Simulation summary

[harmonic transition-state theory on optB88-vdW//rev-vdW-DF2] elementary step Al(CH3)Cl* + * → AlCl* + CH3* on Mo(110) (remark: the same calculation in rev-vdW-DF2 missed its lab check on barriers; a pose with a barely broken bond is lower): log10(k_f/s⁻¹) at 200 °C = 9.1, log10(k_f/s⁻¹) at 300 °C = 9.6, log10(k_f/s⁻¹) at 400 °C = 9.9
[harmonic transition-state theory on RPBE//rev-vdW-DF2] *Mo(NH)Cl4 + *H → *Mo(NH)Cl3 + *HCl over Mo/N-terminated β-phase Mo2N(001) (remark: close to its periodic image, so may depend on the cell's size; only an estimate, as no saddle converged): log10 of the forward rate constant in s⁻¹ at 200 °C, per site at unit coverages = -17.8, log10 of the forward rate constant in s⁻¹ at 300 °C, per site at unit coverages = -12.0, log10 of the forward rate constant in s⁻¹ at 400 °C, per site at unit coverages = -8.0
[harmonic transition-state theory on RPBE//rev-vdW-DF2] elementary step Ti(NH2)F2* → Ti(NH)F2* + H* at the N/Ti-terminated (100) surface of TiN: log10(k_f/s⁻¹) at 200 °C = 3.9, log10(k_f/s⁻¹) at 300 °C = 5.4, log10(k_f/s⁻¹) at 400 °C = 6.5, log10 of the backward rate constant in site⁻¹ s⁻¹ at 300 °C and unit coverages = 5.8
[harmonic transition-state theory on r2SCAN+rVV10//rev-vdW-DF2] dissociation of adsorbed CH2C(O)CHC(CH2)O into adsorbed CH2C(O)CHC(CH)O and H on Rh(211) (remark: the same calculation in rev-vdW-DF2 missed its lab check on barriers; the slab's lower magnetic state isn't used): log10(k_f/s⁻¹) at 200 °C = 8.4, log10(k_f/s⁻¹) at 300 °C = 9.3, log10(k_f/s⁻¹) at 400 °C = 9.8, log10 of the backward rate constant in site⁻¹ s⁻¹ at 300 °C and unit coverages = 6.6
[harmonic transition-state theory on rev-vdW-DF2] the reaction Ti(N(CH3)2)(Cp)* → Ti(Cp)* + N(CH3)2* on Si-terminated C49-TiSi2(021) (axes a < c < b) (remark: this method missed its lab check on barriers; no saddle was found on the path): log10(k_f/s⁻¹) at 200 °C = 11.8, log10(k_f/s⁻¹) at 300 °C = 12.2, log10(k_f/s⁻¹) at 400 °C = 12.6, log10 of the backward rate constant in site⁻¹ s⁻¹ at 300 °C and unit coverages = 4.4
[harmonic transition-state theory on r2SCAN+rVV10//rev-vdW-DF2] the reaction chain-C6* → 2 CCC* on Al-terminated γ-TiAl(110), chain-C6: a chain of bare carbon atoms (remark: the same calculation in rev-vdW-DF2 missed its lab check on barriers; the slab's lower magnetic state isn't used): log10(k_f/s⁻¹) at 200 °C = -1.3, log10(k_f/s⁻¹) at 300 °C = 1.4, log10(k_f/s⁻¹) at 400 °C = 3.2, log10 of the backward rate constant in site⁻¹ s⁻¹ at 300 °C and unit coverages = -5.4
[harmonic transition-state theory on optB88-vdW//rev-vdW-DF2] the reaction Cu(C2H5)* + H* → Cu* + C2H6* on Al-terminated θ-CuAl2(001) (remark: the same calculation in rev-vdW-DF2 missed its lab check on barriers; a lower minimum lies just before the saddle): log10 of the forward rate constant in s⁻¹ at 200 °C, per site at unit coverages = 4.5, log10 of the forward rate constant in s⁻¹ at 300 °C, per site at unit coverages = 5.9, log10 of the forward rate constant in s⁻¹ at 400 °C, per site at unit coverages = 6.9
[harmonic transition-state theory on rev-vdW-DF2] I abstraction from adsorbed cyclo[CH(SiI2)CHCHCHCH] giving adsorbed cyclo[CH(SiI)CHCHCHCH] and adsorbed I on Ru/Si-terminated CsCl-type RuSi(110) (remark: this method missed its lab check on barriers): log10(k_f/s⁻¹) at 200 °C = 10.4, log10(k_f/s⁻¹) at 300 °C = 10.7, log10(k_f/s⁻¹) at 400 °C = 11.0, log10 of the backward rate constant in site⁻¹ s⁻¹ at 300 °C and unit coverages = 7.5